{"compound": "Al", "space_group": "Fm-3m, #225", "system": "in shear on (111) along [1-10], other stresses relaxed", "method": "GGA-PBEsol", "remark": "not checked against measurements; in r2SCAN an instability sets in before the peak", "engineering shear strain at the peak stress [%]": 19.4}